DFT results

tetragonal AlHgCdCuSe4 (space group I-4, #82); B3PW91; E_mix (ref. CuHg2AlSe4 and CuCd2AlSe4, both I-4): -0.047 meV atom⁻¹